Computed values

Li17NaO9 in No. 44
functional: r²SCAN
calculated density: 2.10 g/cm^3
energy relative to competing phases: 29 meV/atom
cohesive energy (E_coh): 3.90 eV atom⁻¹

InPt2Lu in No. 194
functional: r²SCAN
volume per atom: 19.6 Å³ per atom

HfK2GeO5 in No. 129
functional: r²SCAN
K_0: 82 GPa

B2O3 in No. 1
functional: HSE
calculated band-gap energy: 7.76 eV
lab value: B2O3 (α, hexagonal, P3121): band gap 9.0 eV

PtZr in No. 63, (010) face
functional: r²SCAN
surface energy γ: 1.73 J/m²

WTi4O11 in No. 11
functional: r²SCAN+rVV10
calculated density: 4.96 g/cm^3
energy relative to competing phases: 35 meV/atom
cohesive energy (E_coh): 6.80 eV atom⁻¹

Y12O12C4N8TeSe in No. 11
functional: r²SCAN
modulus of elasticity in shear: 32 GPa
tensile modulus: 88 GPa

Ni4B3 in No. 62, (013) face, slab: large
functional: r²SCAN
r²SCAN ΔE_ads(N): -0.82 eV
r²SCAN ΔE_ads(O): -0.82 eV
nitrogen adsorption energy minus oxygen adsorption energy with the r2SCAN meta-GGA functional: -0.01 eV

IrTaGe in No. 216, interstitial H atom (H_i)
functional: r²SCAN
remark: in a cell of 12 atoms, may include the filling of a band
single-atom hydrogen binding energy in the host: -1.87 eV

LiSb2Te2 in No. 8
functional: r²SCAN+rVV10
calculated density: 5.67 g/cm^3
energy relative to competing phases: 49 meV/atom
cohesive energy (E_coh): 2.81 eV atom⁻¹

ZnCa2O3 in No. 36
functional: r²SCAN
formation enthalpy: -2.60 eV atom⁻¹

Al2Te3 in No. 9
functional: r²SCAN+rVV10
formation enthalpy: -0.53 eV atom⁻¹
lab value: Al2Te3 (phase not stated): formation enthalpy -78 kcal/mol (298 K, combustion microbomb calorimetry)